Q: What does PBEsol on r2SCAN+rVV10 geometries give for rocksalt MgO with 4 Y_Mg and 2 V_Mg per 16 f.u. (lowest arrangement found, stress-free, space group C2, pseudocubic axes a ≤ b ≤ c) (remark: not checked against measurements)?
A: The site-averaged aa component of the Y Born effective charge tensor is 3.68 e, the bb component of the Born effective charge tensor averaged over Y sites is 3.69 e, the ⟨Z*_cc⟩ of Y is 3.69 e, the site-averaged aa component of the Mg Born effective charge tensor is 2.04 e, the bb component of the Born effective charge tensor averaged over Mg sites is 2.03 e and the ⟨Z*_cc⟩ of Mg is 2.03 e.